Calculated properties

- MgCd4SeTe4 in Imm2, no. 44: PET-OMat-S (machine-learned potential) (remark: without LO-TO splitting) ω_max(Γ) 263 1/cm
- Cd2Be2S3Se in R3m, no. 160, -1% axial strain in the [1-100] direction: DFT-PBEsol energy relative to the unstrained structure 0.441 meV atom⁻¹, uniaxial stress σ (positive in tension) -0.709 GPa
- LaRh2NiB in P4/mmm: DFT-r2SCAN lattice parameter a 4.263 Å, unit-cell edge length c 4.079 Å, theoretical density 9.277 g/cm³, ⟨d_NN⟩ 2.258 Å, mean nearest-neighbour (NN) distance of nickel for a coordination number of 2 2.039 Å
- TaNb3N4O4 in P1, no. 1: DD-RSH-CAM theoretical electronic band gap 3.02 eV
- CsKSn2O3 in C2, no. 5: TM (remark: doubtful: it includes the strain energy of another functional's geometry) formation energy from the elements -1.53 eV per atom
- TiNbVW in F-43m, at 6 GPa: AM05 (remark: without LO-TO splitting) ω_max(Γ) 261 1/cm
- Pt3Se4Te2 in P3m1, no. 156, +0.8% axial strain in the [11-20] direction: HSE06+D3(BJ) mean density of states in a window of roughly ±0.2 eV centred on E_F 0.238 states/eV per atom, energy relative to the unstrained structure 0.614 meV atom⁻¹, uniaxial stress σ (positive in tension) 1.212 GPa
- La6Al2O in Fm-3m, no. 225, +1.5% [110] uniaxial strain, lateral dimensions fixed: DFT-PBEsol lowest optical phonon frequency at Γ (imaginary shown as negative) 10.78 1/cm